Calculated properties

reaction RuCp2(g) + 10 O2(g) → Ru(s) + 10 CO2(g) + 5 H2(g) / ωB97M-V with measured sublimation enthalpies (remark: this method missed its lab check) / reaction enthalpy at 298 K: -42.28 eV
Mo(C6H6)2(g) = Mo(s) + 2 C6H6(g) / ωB97M-V with measured sublimation enthalpies (remark: this method missed its lab check) / reaction enthalpy at 298 K: -2.17 eV